[DFT-PBEsol] Ti2NbVN4 (R3m), +1.5% biaxial strain in the (10-10) plane: computed Eg = 0.00 eV
[DFT-PBE] TaTiC₂ (R-3m, #166), uniaxial [1-100] strain of +1.2%: average DOS within approximately ±0.2 eV of the Fermi level = 0.302 states/eV per atom, mean magnitude of the group velocity on the Fermi surface = 6.561 10⁵ m/s, ΔE vs. the undeformed cell = 2.258 meV per atom, uniaxial stress (tension positive) = 5.798 GPa